Calculated properties

compound	symmetry	case	method	remark	relaxation volume of the defect with charge 0 [Å^3]	slope of the defect formation energy versus biaxial strain in the (001) plane (tensile positive) for charge state 0 [meV/%]	dE_f/dε for uniaxial stress ∥ [100] (ε > 0 in tension, q = 0, min. over orientations) [meV/%]	dE_f/dε for uniaxial stress ∥ [100] (ε > 0 in tension, q = 0, max. over orientations) [meV/%]
4H-carborundum	P63mc, no. 186	Al–H complex (Al(Si)–H(i)), global-minimum configuration found for each charge state	DD-r²SCAN	not checked against measurements	6.5	-164	-73	-62